Formula & Space group & Theory & Result \\
\hline
Mg2GaSbO6 & R3 & r²SCAN & gallium electric field gradient (V$_{zz}$) 2.10 ×10²¹ V/m²; EFG asymmetry (Ga) 0.00; Ga quadrupolar coupling constant C$_Q$ (absolute value) 8.70 MHz; highest Ga NQR frequency 4.35 MHz; antimony electric field gradient (V$_{zz}$) 1.51 ×10²¹ V/m²; EFG asymmetry (Sb) 0.00 \\
trigonal WMoSeS$_3$ & P3m1, No. 156 & r²SCAN with spin–orbit coupling & valence-band spin-splitting energy 0.00 meV; spin-splitting energy ΔE (CB) 3 meV \\
hexagonal YZrNi$_8$B$_2$ & P6/mmm, No. 191 & r²SCAN & D(E$_F$) 0.50 per eV per atom \\
orthorhombic PbZrO$_3$ & Imma, No. 74 & r²SCAN & a-axis hole mass m$_h$,a 0.73 m₀; hole effective mass along b 0.95 m₀; c-axis hole effective mass 1.0 m₀ \\
cubic BiCu$_6$O$_8$Br & Fm$\bar{3}$m, No. 225 & HSE06 & computed direct gap E$_g$^dir 1.04 eV \\
orthorhombic Cs$_2$PdSeS & Imm2, No. 44 & r²SCAN with spin–orbit coupling & valence-band spin-splitting energy 0.00 meV; k-linear spin-splitting coefficient of the valence band 0.06 eV Å; spin-splitting energy ΔE (CB) 46 meV \\
orthorhombic SrY$_2$S$_4$ & Pnma, No. 62 & r²SCAN & C$_{11}$ 89.6 GPa; C$_{12}$ 35.9 GPa; C$_{13}$ 38.3 GPa; C$_{22}$ 131 GPa; C$_{23}$ 44.9 GPa; C$_{33}$ 122 GPa \\
tetragonal InSnO$_2$F & P4mm, No. 99 & r²SCAN with spin–orbit coupling & valence-band spin-splitting energy 0.00 meV; spin-splitting energy ΔE (CB) 0.00 meV; conduction band spin splitting parameter α$_c$ 0.16 eV Å \\